Simulation summary

When Ge3Sn3C2 (Pmm2) is calculated with HISS, the mean atomic volume is 19.6 A^3/atom.